Calculated properties

wurtzite CdS (P63mc) with Cl on 6.25% of the S sites (1.2×10²¹ cm⁻³), periodic array of neutral dopants, at the undoped r2SCAN+rVV10 lattice, no spin-orbit coupling by HSE06 on r²SCAN geometries (remark: this method missed its lab check) => cc component of the optical mass tensor for undoped host bands rigidly filled to the same electron density 0.460 m_e, optical effective mass for E ⊥ c (pure host, rigid bands, equal electron count) 0.493 m_e
Cl-doped anatase TiO2 (I41/amd) with 3.12% of the O sites substituted (1.8×10²¹ cm⁻³), periodic array of neutral dopants, at the undoped r2SCAN lattice, site symmetry m, no spin-orbit coupling by r²SCAN (remark: the same calculation in HSE06 missed its lab check) => cc component of the optical mass tensor for undoped host bands rigidly filled to the same electron density 13.7 m_e, optical effective mass for E ⊥ c (pure host, rigid bands, equal electron count) 0.760 m_e
zinc-doped InAlP2 (P-4m2) containing 6.8×10²⁰ cm⁻³ of substitutional Zn_In (6.25% of that sublattice), ordered alloy, periodic array of neutral dopants, at the undoped r2SCAN lattice, no spin-orbit coupling by TASK on r²SCAN geometries (remark: the same calculation in HSE06 missed its lab check) => m_opt,c of the pristine host under rigid-band hole doping to the same carrier concentration 0.723 m_e, hole optical effective mass perpendicular to c from the rigid bands of the pristine host at equal carrier density 0.613 m_e
V-doped 2H-WSe2 (P63/mmc, 12.5% of W sites substituted, 2.0×10²¹ cm⁻³), bulk layered crystal, periodic array of neutral dopants, at the undoped r2SCAN+rVV10 lattice, no spin-orbit coupling by TASK on r²SCAN+rVV10 geometries (remark: the same calculation in HSE06 missed its lab check) => m_opt,c of the pristine host under rigid-band hole doping to the same carrier concentration 1.58 m_e, hole optical effective mass perpendicular to c from the rigid bands of the pristine host at equal carrier density 0.708 m_e
GaN (hexagonal, P63mc) with 2.78% Zr occupancy on the Ga site (1.2×10²¹ cm⁻³), periodic array of neutral dopants, at the undoped r2SCAN lattice, no spin-orbit coupling by LAK on r²SCAN geometries (remark: the same calculation in HSE06 missed its lab check) => cc component of the optical mass tensor for undoped host bands rigidly filled to the same electron density 0.427 m_e, optical effective mass for E ⊥ c (pure host, rigid bands, equal electron count) 0.478 m_e
I-doped 2H-WS2 (P63/mmc, 6.25% of S sites substituted, 2.3×10²¹ cm⁻³), bulk layered crystal, periodic array of neutral dopants, at the undoped r2SCAN+rVV10 lattice, no spin-orbit coupling by TASK on r²SCAN+rVV10 geometries (remark: the same calculation in HSE06 missed its lab check) => cc component of the optical mass tensor for undoped host bands rigidly filled to the same electron density 1.11 m_e, optical effective mass for E ⊥ c (pure host, rigid bands, equal electron count) 0.533 m_e